1. stishovite (SiO2) [P42/mnm], (101) surface, 9.0 Å film: HSEsol ionization energy 8.2 eV [experiment: SiO2 (amorphous): ionisation energy 9.4 eV]